Calculated properties

[HSE06 hybrid DFT] 4H-SiC (space group P63mc), Cl on C's site next to interstitial F, 4H polytype, charge -1, spin 1/2, on the hexagonal site of C, about C1 symmetry: net spin on all the C atoms = 0.29 electrons, net spin on all the Cl atoms = 0.02 electrons, net spin on all the F atoms = 0.00 electrons, net spin on all the Si atoms = 0.68 electrons